Computed values

According to r²SCAN+rVV10, Y$_4$ZnTe$_3$ (Cmmm) has a states at the Fermi level per eV per atom of its element (Y 4d) of 0.50, a states at the Fermi level per eV per atom of its element (Zn 3d) of 0.009, a states at the Fermi level per eV per atom of its element (Te 5s) of 0.002 and a states at the Fermi level per eV per atom of its element (Te 5p) of 0.067.
According to r²SCAN, AgAu$_5$Zn$_2$ (Immm) has a states at the Fermi level per eV per atom of its element (Ag 4d) of 0.039, a states at the Fermi level per eV per atom of its element (Au 5d) of 0.082 and a states at the Fermi level per eV per atom of its element (Zn 3d) of 0.004.
According to r²SCAN, B2 ScMg (Pm-3m) has a states at the Fermi level per eV per atom of its element (Sc 3d) of 1.59.
According to r²SCAN, MnFe$_6$Si (Cmmm) has a states at the Fermi level per eV per atom of its element (Mn 3d) of 0.24, a states at the Fermi level per eV per atom of its element (Fe 3d) of 0.54 and a states at the Fermi level per eV per atom of its element (Si 3p) of 0.34.
According to r²SCAN, La$_3$RuCu (P$\bar{1}$) has a states at the Fermi level per eV per atom of its element (La 5d) of 0.75, a states at the Fermi level per eV per atom of its element (La 4f) of 0.066, a states at the Fermi level per eV per atom of its element (Ru 4d) of 0.27 and a states at the Fermi level per eV per atom of its element (Cu 3d) of 0.065.
According to r²SCAN, SmB2C2 (P4/mbm) has a states at the Fermi level per eV per atom of its element (Sm 5d) of 0.53, a states at the Fermi level per eV per atom of its element (B 2p) of 0.10 and a states at the Fermi level per eV per atom of its element (C 2p) of 0.065.
At the r²SCAN level, BaMg$_2$Zn$_9$ (R$\bar{3}$m) shows a states at the Fermi level per eV per atom of its element (Ba 5d) of 0.56 and a states at the Fermi level per eV per atom of its element (Zn 3d) of 0.006.
At the r²SCAN+rVV10 level, H$_2$I$_3$ (Fdd2) shows a states at the Fermi level per eV per atom of its element (H 1s) of 0.00 and a states at the Fermi level per eV per atom of its element (I 5p) of 0.80.